Computed values

Within HSE03, NbScSi [P4/nmm, No. 129] is found to have a calculated band gap Eg of 0.00 eV.
CdZnMg4Se6 [P1, No. 1] was studied in MACE-MPA-0+D3(BJ) (machine-learned potential), where its B0 equals 51 GPa.